PBEsol + Boltzmann transport with a constant mean free path gives HfOsSi in P-62m (r2SCAN-relaxed structure) (remark: the same calculation in r2SCAN missed its lab check; a component's sign depends on the scattering that is assumed; so anisotropic that a polycrystal's value can lie far from the mean) an ordinary Hall coefficient R_0 at 295 K in a weak field parallel to a (negative for electron-like carriers) of -2.35 ×10⁻¹⁰ m³/C, a 295 K low-field ordinary Hall coefficient (B along c, electrons negative, holes positive) of -11.4 ×10⁻¹⁰ m³/C and a direction-averaged initial slope dρ_H/dB of the ordinary Hall resistivity at 295 K (negative if electron-like) of -5.36 ×10⁻¹⁰ m³/C.

r²SCAN + SOC + Boltzmann transport with a constant relaxation time predicts that Ti2PbC in P63/mmc (r2SCAN-relaxed structure) (remark: the same calculation in r2SCAN missed its lab check on Hall coefficients for a constant mean free path; so anisotropic that a polycrystal's value can lie far from the mean) has an ordinary Hall coefficient R_0 at 295 K in a weak field parallel to a (negative for electron-like carriers) of -7.15 ×10⁻¹⁰ m³/C, a 295 K low-field ordinary Hall coefficient (B along c, electrons negative, holes positive) of -1.81 ×10⁻¹⁰ m³/C and a direction-averaged initial slope dρ_H/dB of the ordinary Hall resistivity at 295 K (negative if electron-like) of -5.37 ×10⁻¹⁰ m³/C.

r²SCAN + Boltzmann transport with a constant relaxation time predicts that L21 Pd2ZrAl (r2SCAN-relaxed structure) (remark: this method missed its lab check on Hall coefficients for a constant mean free path; the lattice has imaginary phonons at 295 K in one or more functionals) has an ordinary low-field Hall coefficient R_H at 295 K (negative for electrons) of 0.307 ×10⁻¹⁰ m³/C.

HSE06 + Boltzmann transport with a constant relaxation time predicts that YZn12 in I4/mmm (r2SCAN-relaxed structure) (remark: the same calculation in r2SCAN missed its lab check on Hall coefficients for a constant mean free path; the mean Hall coefficient's sign depends on the scattering that is assumed) has an ordinary Hall coefficient R_0 at 295 K in a weak field parallel to a (negative for electron-like carriers) of -2.26 ×10⁻¹⁰ m³/C, a 295 K low-field ordinary Hall coefficient (B along c, electrons negative, holes positive) of 0.797 ×10⁻¹⁰ m³/C and a direction-averaged initial slope dρ_H/dB of the ordinary Hall resistivity at 295 K (negative if electron-like) of -1.24 ×10⁻¹⁰ m³/C.